DFT results

harmonic transition-state theory on RPBE//rev-vdW-DF2 gives the reaction cyclo[CH(O)CHCHCHCHCH]* → cyclo[CCHCH(O)CHCHCH]* + H* on Rh(211) a log10 of the forward rate constant in s⁻¹ (200 °C) of 5.1, a log10 of the forward rate constant in s⁻¹ (300 °C) of 6.5, a log10 of the forward rate constant in s⁻¹ (400 °C) of 7.5 and a log10 of the backward rate constant in s⁻¹ (300 °C, per site at unit coverages) of 10.3.

harmonic transition-state theory on rev-vdW-DF2 predicts that CH2C(a) → CHC(a) + H(a) on the Ir(111) surface with a preadsorbed iodine density of 3.9 atoms/nm² (supercell area of 1.03 nm²) (remark: this method missed its lab check on clean surfaces' barriers) has a log10 of the forward rate constant in s⁻¹ (200 °C) of -1.1, a log10 of the forward rate constant in s⁻¹ (300 °C) of 1.5, a log10 of the forward rate constant in s⁻¹ (400 °C) of 3.3 and a log10 of the backward rate constant in s⁻¹ (300 °C, per site at unit coverages) of 7.5.